At the r2SCAN+rVV10 level, a surface W atom (bonded to 10 W, and to In of the adsorbate; level with the adsorbate-free surface's top heavy atom; one of 3 alike) beside reacted InCl3 (split into In (on W) and 3 × Cl (on W)) on clean W(110) (surface concentration Γ = 0.88 nm⁻²) (remark: other products may be lower) shows a shortest W–W bond length of 2.65 Å, a longest W–W bond length of 3.25 Å and a length of the W-In bond to the adsorbed species of 2.80 Å.